{"formula": "polar orthorhombic ZrO2 (space group Pca2_1) with 3.12% of the cations replaced by Ca and 3.12% by Mo", "case": "stress-free, one quasi-random Zr30CaMoO64 cell", "xc": "r²SCAN+rVV10", "mean atomic charge of Ca from Bader analysis [e]": 1.58, "mean atomic charge of Zr from Bader analysis [e]": 2.69, "mean atomic charge of Mo from Bader analysis [e]": 2.85, "mean atomic charge of O from Bader analysis [e]": -1.33}
{"formula": "the aqueous equilibrium [Ge(C6H4O2)(OH)3]⁻ + H2O ⇌ [Ge(C6H4O2)(OH)4]²⁻ + H⁺", "case": "ligand, in any protonation state: catecholate", "xc": "DLPNO-CCSD(T)/CBS//B3LYP-D4 plus ωB97M-V/SMD solvation with no outer waters and a literature proton hydration energy", "remark": "the same calculation in ωB97M-V/SMD missed its lab check; the method's mean absolute error on like measurements is 4.4 log units", "acid dissociation exponent at 25 °C": 19.2}
{"formula": "wurtzite ZnO with Cd on 25% of the cation sites", "case": "(0001) film at +3% biaxial strain, one quasi-random Zn36Cd12O48 cell", "xc": "DFT-PBEsol", "remark": "the same calculation in HSE06 missed its lab check", "calculated Eg (counting any defect levels) [eV]": 0.37}
{"formula": "clean NiSi(010) surface (indexed in Pnma with b as the shortest axis)", "case": "surface Ni atom (bonded to H and 4 Si, and to Si of the adsorbate; 0.2 Å above the adsorbate-free surface's top heavy atom; one of 2 alike) beside intact adsorbed trisilylamine, coverage 0.89 per nm²", "xc": "PBEsol ΔSCF on r²SCAN+rVV10 geometries", "remark": "its lab check passed, but had no case like this; the thin slab distorts; the surface is metastable, as it has a lower form; partly dissociated, with a bond stretched by over 18%; at best metastable, as a reacted form is lower", "Ni 2p3/2 core-level shift with respect to the substrate line [eV]": 0.01}
{"formula": "unsupported 8-cation-layer HfO2 (-101) slab cleaved from the monoclinic P21/c phase", "case": "1×2 cell, bare", "xc": "r²SCAN+rVV10", "remark": "the same calculation in HSE06 missed its lab check; the k-mesh can miss a band edge", "IP (bulk VBM, average of both sides) [eV]": 7.04}
{"formula": "the aqueous equilibrium [TaCl2(OH)4]⁻ ⇌ [TaOCl2(OH)3]²⁻ + H⁺", "xc": "r²SCAN-D4/SMD//B3LYP-D4 with no outer waters and a literature proton hydration energy", "remark": "the same calculation in ωB97M-V/SMD missed its lab check; the method's mean absolute error on like measurements is 4.0 log units", "acid dissociation exponent at 25 °C": 6.6}
{"formula": "single Bi atom on free-standing ML 1H-WS2 with an in-plane S divacancy, both vacancies in the top face at adjacent sites", "xc": "RPBE on r²SCAN+rVV10 geometries", "remark": "the same calculation in r2SCAN+rVV10 missed its lab check", "binding energy at the global-minimum site with respect to the free atom, positive if bound [eV]": 1.87, "relative energy of the permeation transition state (reference: isolated atom) [eV]": 6.00, "most favourable site energy, adatom on the perfect sheet taken as zero [eV]": -1.95, "energy of the penetration transition state referenced to the adatom on the pristine sheet [eV]": 5.93}
{"formula": "clean Ge(001)-(2×1) under −1.5% biaxial strain", "case": "reaction Ge2H6(g) → GeH3* + GeH3* (dissociative adsorption; the two halves go to facing atoms of two dimer rows) at whichever two nearby dimer atoms give the lowest path (bare Ge and bare Ge), 2.48 nm² cell", "xc": "rev-vdW-DF2//r²SCAN+rVV10", "remark": "r2SCAN+rVV10 missed its lab check on barriers; a lower path may exist", "surface reaction barrier from the adsorbed reactant, E_act [eV]": 0.61, "ΔETS with reactants at infinite separation as reference [eV]": 0.13, "backward reaction barrier [eV]": 1.33, "energetic span of the reaction path (largest rise from any state to a later one) [eV]": 0.61}
{"formula": "native copper oxide modeled as Cu2O(100) with 5.6 bridging OH nm⁻²", "case": "reaction O-H* + AlMe2(OiPr) → O-AlMe(OiPr)* + CH4 (AlMe2(OiPr) = isopropoxodimethylaluminium), 1.43 nm² cell", "xc": "r²SCAN+rVV10", "remark": "this method missed its lab check on barriers; includes a rearrangement of the surface", "ETS − EIS, with the adsorbed state as initial state (IS) [eV]": 0.76}
{"formula": "wurtzite AlN", "sg": "P63mc", "case": "Re on Al's site, in its lowest form at each charge", "xc": "DD-r²SCAN", "remark": "not checked against measurements", "donor level (0/+) above Ev [eV]": 3.74, "∂(ε(+1/0) − E_VBM)/∂P [meV/GPa]": 1, "linear pressure coefficient of E_CBM − ε(+1/0) [meV/GPa]": 43}
{"formula": "Ti interstitial within a freestanding 1T-PtSe2 monolayer", "xc": "DFT-HSE06", "remark": "such values missed their lab check", "double donor level (+/2+) above Ev [eV]": -0.38, "double donor level (+/2+) below Ec [eV]": 2.36, "CTL (+2/+1) w.r.t. vacuum [eV]": -6.52, "donor level (0/+) above Ev [eV]": 0.40, "donor ionization energy (0/+) [eV]": 1.58, "CTL (+1/0) w.r.t. vacuum [eV]": -5.73}
{"formula": "amorphous Si3N4 with 4.3 NH2 and 4.3 NH per 100 Å² of surface", "case": "reaction N-H* + RuCp2 → N-Ru(C5H5)* + CpH (RuCp2 = bis(cyclopentadienyl)ruthenium) at a full inhibitor layer of acetylacetone (enol) (bound by Hacac + NH2* → C5H7O2* + NH3; 3.4 per nm²), 1.16 nm² cell, gas at 10 Pa", "xc": "transition-state theory on optB88-vdW//r²SCAN+rVV10", "remark": "not checked against measurements; from a constrained structure, not a true saddle; its edge-sharing tetrahedra may be unusually reactive; one patch of a glass that a learned potential made; the final products' energy is unknown; the slab has a lower form; with estimated vibrations", "log10 of the site-normalised net rate (s⁻¹) at 150 °C, parallel reactions not considered": -65.4, "log10 of the site-normalised net rate (s⁻¹) at 250 °C, parallel reactions not considered": -53.0, "log10 of the site-normalised net rate (s⁻¹) at 350 °C, parallel reactions not considered": -44.6}
{"formula": "GaN", "case": "Fe at an interstitial site, in its lowest form at each charge", "xc": "DFT-HSE06", "remark": "not checked against measurements", "lowest eigenvalue of the elastic dipole tensor in charge state +1, with the Fermi level at the VBM (positive for lattice expansion) [eV]": 10.5, "second-largest principal value of the elastic dipole tensor Pij at q = +1 with the Fermi level at the valence band edge (positive sign for expansion) [eV]": 16.2, "largest principal value of the elastic dipole tensor in charge state +1 with the Fermi level at the VBM (positive for lattice expansion) [eV]": 16.2}
{"formula": "periodic (001) heterostructure of rutile-structured TiO2 and HfO2", "case": "3 and 3 cation planes in turn, stress-free, space group Pm, the ideal rutile cell's axes a ≤ b", "xc": "r²SCAN+rVV10", "remark": "this method missed its lab check; functionals give different space groups; the cell is polar, so this may be a frozen ferroelectric's response; undoped rutile TiO2 comes out much too soft", "soft-mode frequency ωs in the a direction [cm-1]": 64, "b-axis soft-mode frequency [cm-1]": 64, "ω_soft (E ∥ c) [cm-1]": 94, "fractional soft-mode contribution to ε_ion along a": 0.56, "soft-mode share of the b-axis lattice permittivity": 0.25, "soft-mode share of the c-axis lattice permittivity": 0.20}
{"formula": "amorphous indium-zinc oxide (1:1 In:Zn)", "case": "In atom (with a share of the trapped electrons; neighbours O at 2.25, 2.26, 2.31, 2.33 and 2.50 Å; nearest metal Zn at 3.04 Å; 2.6 Å from the defect) at interstitial H (charge -1; as a hydroxyl; nearest metals In at 2.6 Å, Zn at 2.6 Å, In at 2.6 Å, Zn at 2.7 Å and In at 2.9 Å)", "xc": "DFT-r2SCAN", "remark": "such values missed their lab check, which had only other elements; a learned potential made the glass; it may ionize in a larger cell; metals trap two of the electrons, and in HSE06 such forms are almost never as stable as charge +1", "C_Q (e²qQ/h) of ¹¹⁵In [MHz]": -160, "ηQ": 0.80}
{"formula": "LaRhIn2", "sg": "Cmcm, no. 63", "case": "r2SCAN structure, axes a < c < b", "xc": "PBEsol + Boltzmann transport with a constant mean free path", "remark": "the same calculation in r2SCAN missed its lab check", "295 K ordinary Hall coeff. (low field, B along a, − for electrons, + for holes) [×10⁻¹⁰ m³/C]": -2.27, "normal Hall coefficient at 295 K (low field along b, negative for n-type conduction) [×10⁻¹⁰ m³/C]": 4.61, "low-field ordinary Hall coefficient RH at 295 K for B ∥ c [×10⁻¹⁰ m³/C]": 2.50, "direction-averaged initial slope dρ_H/dB of the ordinary Hall resistivity at 295 K (negative if electron-like) [×10⁻¹⁰ m³/C]": 1.62}
{"formula": "gas-phase dissociative ionization e⁻ + Ga(vinyl)3 → Ga(vinyl)2⁺ + C2H3 + 2 e⁻", "xc": "ωB97M-V//ωB97X-D3(BJ)", "remark": "not checked against measurements", "minimum energy thermochemically required for the reaction at 0 K [eV]": 9.64}
{"formula": "4H-SiC", "sg": "P63mc", "case": "interstitial C, 4H polytype, charge -1, spin 1/2, about Cs symmetry, nucleus: C with 4 Si at 1.86 to 1.89 Å, 2.79 Å from the atom with the most spin, mean of 2 alike", "xc": "PBEsol on HSE06 geometries", "A_iso(¹³C) [MHz]": 13.9, "anisotropic ¹³C HFC A_aniso (A∥ = A_iso + 2A_aniso) [MHz]": 2.50, "site spin magnetisation (Voronoi-cell integration) [electrons]": 0.025}
{"formula": "Cl-loss channel forming WH2⁻ in DEA to gaseous WH2Cl", "xc": "r²SCAN-D4//ωB97X-D3(BJ)", "remark": "not checked against measurements", "minimum energy thermochemically required for the reaction at 0 K [eV]": 3.79}
{"formula": "amorphous In-Zn oxide (In:Zn = 1:5)", "case": "Zn atom (bonded to 4 O; 3.02 Å from the defect) at interstitial H (charge -1; as H on metal; nearest metals Zn at 1.6 Å, Zn at 1.9 Å, Zn at 2.4 Å, Zn at 2.4 Å and Zn at 2.9 Å)", "xc": "DFT-r2SCAN", "remark": "not checked against measurements; a learned potential made the glass; usually not the lowest form at this charge; without the cell's charged background, about 0.2 eV higher per unit of positive charge; with the core hole its sign may differ", "Zn 1s binding energy shift in the initial-state approximation, relative to the Zn mean in the pristine film [eV]": -0.26, "initial-state zinc 1s core-electron binding energy minus that of the same atom without the defect [eV]": -0.01}
{"formula": "aqueous oxidation of the Si-Si bond of SiH2(OH)-SiH2CH3 (a cluster model of carbon-doped silicon) by peracetic acid", "case": "3 further explicit waters, etchant at 1 mol/L, multistep oxidation", "xc": "ωB97M-V/SMD//B3LYP-D4", "remark": "this method missed its lab check", "E_elec(RC) rel. to isolated reactants [kJ mol⁻¹]": -37.6, "ΔE_elec of TS1 (Si–O formation, 2 H transfers) vs. separated reactants [kJ mol⁻¹]": 15.7, "Eel(INT1, adduct) − Eel(separated reactants) [kJ mol⁻¹]": 13.5, "electronic energy change from the isolated reactants to transition state 2 (2 transfers of hydrogen) [kJ mol⁻¹]": 15.9, "electronic energy of the second intermediate (adduct) relative to the isolated reactants [kJ mol⁻¹]": -26.1, "electronic energy of the third transition state relative to the separated reactants (2 Si-O bonds form, Si-Si breaks and O-O breaks) [kJ/mol]": 21.6}
{"formula": "one Cu atom on free-standing graphene with a single C vacancy", "case": "where it lands", "xc": "r²SCAN+rVV10", "remark": "this method missed its lab check", "atom–sheet distance, measured from the sheet's mid-plane [Å]": 1.17}
{"formula": "SiBr3Cl adspecies on the Si termination of TaSi2(10-12)", "xc": "r²SCAN+rVV10//rev-vdW-DF2", "remark": "the same calculation in rev-vdW-DF2 missed its lab check", "surface binding energy of the adsorbate, Eb (negative if bound) [eV]": -0.52, "formation energy relative to HCl(g), SiH4(g), HBr(g) and H2(g) [eV]": -3.69}
{"formula": "H interstitial in 3:1:1 (In:Ga:Zn) amorphous In-Ga-Zn oxide", "case": "168-atom sample no. 7", "xc": "DFT-r2SCAN", "remark": "a learned potential made the glass; not checked against measurements", "average relative energy across all O sites, with the most stable configuration found as zero, charge +1 [eV]": 0.90, "energy scatter (1σ) over all O sites, charge +1 [eV]": 0.37}